{"formula": "Al(CH3CH(CH2)CH3)F2* → Al(CH3CH(CH2)CH3)F* + F* on the Al/Ru-terminated RuAl(110) surface", "xc": "rev-vdW-DF2", "Al-F distance in the transition state (breaking bond) [Å]": 2.79, "magnitude of the transition state's imaginary frequency (rigid slab) [cm-1]": 87, "net Bader charge on the adsorbate in the transition state [e]": -0.16, "zero-point correction to the forward barrier [eV]": -0.02}